{"compound": "La2Ir5P2", "space_group": "P4/mmm, #123", "method": "r2SCAN meta-GGA", "density of states at the Fermi level [per eV per atom]": 0.27}